According to r2SCAN+rVV10, delta-rubidium triiodoplumbate has a pressure derivative of the average refractive index (dn/dP) of 63.30 10⁻³ per GPa, a largest stress-optical coefficient of 76.56 per TPa, a largest longitudinal-mode acousto-optic figure of merit of 160.2 10⁻¹⁵ s³/kg and a highest value of the Brillouin figure n⁷p²/(ρv) of 1233 10⁻⁹ m² s/kg. At the r2SCAN+rVV10 level, Ba2PBr [#166] shows a pressure derivative of the average refractive index (dn/dP) of 30.17 10⁻³ per GPa, a largest stress-optical coefficient of 15.15 per TPa, a largest longitudinal-mode acousto-optic figure of merit of 48.79 10⁻¹⁵ s³/kg and a highest value of the Brillouin figure n⁷p²/(ρv) of 872 10⁻⁹ m² s/kg. At the r2SCAN meta-GGA level, SnHgF6 [#148] shows a pressure derivative of the average refractive index (dn/dP) of 19.88 10⁻³ per GPa, a largest stress-optical coefficient of 39.1 per TPa and a largest longitudinal-mode acousto-optic figure of merit of 20.63 10⁻¹⁵ s³/kg. According to r2SCAN+rVV10, RbHI2 [C2/m] has a pressure derivative of the average refractive index (dn/dP) of 81.23 10⁻³ per GPa, a largest stress-optical coefficient of 87 per TPa, a largest longitudinal-mode acousto-optic figure of merit of 179.18 10⁻¹⁵ s³/kg and a highest value of the Brillouin figure n⁷p²/(ρv) of 1600.3 10⁻⁹ m² s/kg. According to r2SCAN+rVV10, ScBaTlBr6 [#4] has a pressure derivative of the average refractive index (dn/dP) of 56.55 10⁻³ per GPa, a largest stress-optical coefficient of 18.32 per TPa, a largest longitudinal-mode acousto-optic figure of merit of 126.6 10⁻¹⁵ s³/kg and a highest value of the Brillouin figure n⁷p²/(ρv) of 851.9 10⁻⁹ m² s/kg. According to r2SCAN+rVV10, Sn2InCl5 [#14] has a pressure derivative of the average refractive index (dn/dP) of 108.27 10⁻³ per GPa, a largest stress-optical coefficient of 42.44 per TPa, a largest longitudinal-mode acousto-optic figure of merit of 317.33 10⁻¹⁵ s³/kg and a highest value of the Brillouin figure n⁷p²/(ρv) of 3153 10⁻⁹ m² s/kg. At the r2SCAN+rVV10 level, Cs3BP2 [#15] shows a pressure derivative of the average refractive index (dn/dP) of 40.73 10⁻³ per GPa, a largest stress-optical coefficient of 32.78 per TPa, a largest longitudinal-mode acousto-optic figure of merit of 72 10⁻¹⁵ s³/kg and a highest value of the Brillouin figure n⁷p²/(ρv) of 1182.2 10⁻⁹ m² s/kg. At the r2SCAN meta-GGA level, In2SiF6 [Fm-3m] shows a pressure derivative of the average refractive index (dn/dP) of 27.31 10⁻³ per GPa, a largest stress-optical coefficient of 48.61 per TPa, a largest longitudinal-mode acousto-optic figure of merit of 46.67 10⁻¹⁵ s³/kg and a highest value of the Brillouin figure n⁷p²/(ρv) of 341.9 10⁻⁹ m² s/kg. According to r2SCAN+rVV10, Ti16SrBa15O48 [#160] has a pressure derivative of the average refractive index (dn/dP) of 13.44 10⁻³ per GPa, a largest stress-optical coefficient of 80.11 per TPa, a largest longitudinal-mode acousto-optic figure of merit of 31.59 10⁻¹⁵ s³/kg and a highest value of the Brillouin figure n⁷p²/(ρv) of 1311 10⁻⁹ m² s/kg. At the r2SCAN+rVV10 level, AgRaTeF [#129] shows a pressure derivative of the average refractive index (dn/dP) of 11.21 10⁻³ per GPa, a largest longitudinal-mode acousto-optic figure of merit of 16.08 10⁻¹⁵ s³/kg and a highest value of the Brillouin figure n⁷p²/(ρv) of 1259 10⁻⁹ m² s/kg. At the r2SCAN+rVV10 level, lithium aluminum ditelluride [#122] shows a pressure derivative of the average refractive index (dn/dP) of 14.48 10⁻³ per GPa, a largest stress-optical coefficient of 40.78 per TPa, a largest longitudinal-mode acousto-optic figure of merit of 11.6 10⁻¹⁵ s³/kg and a highest value of the Brillouin figure n⁷p²/(ρv) of 297.2 10⁻⁹ m² s/kg. According to r2SCAN+rVV10, cubic caesium calcium iodide has a pressure derivative of the average refractive index (dn/dP) of 31.75 10⁻³ per GPa, a largest stress-optical coefficient of 5.1 per TPa, a largest longitudinal-mode acousto-optic figure of merit of 19.93 10⁻¹⁵ s³/kg and a highest value of the Brillouin figure n⁷p²/(ρv) of 248.7 10⁻⁹ m² s/kg.